Computed values

## GaAs, doped with 10^20 cm⁻³ Be, grown at 750 °C with anion share 0.6 and 10^−1 bar of hydrogen, annealed at 400 °C
VASP (PBEsol) results
remark: in holes, at the solubility limit
log10 of the doping limit in cm⁻³: 20.73

## Ga-doped Ge (10^20.08 cm⁻³) grown at 825 °C
HSE (25% exact exchange in Si, 33% in Ge) defect energies in mass action results
remark: in holes, at the solubility limit
log10 of the doping limit in cm⁻³: 20.66

## 4H polytype of SiC containing 10^18.9 Al dopant atoms/cm³ after growth at 1800 °C with anion share 0.8
HSE06 defect energies in mass action results
remark: in holes, at the solubility limit
log10 of the doping limit in cm⁻³: 18.61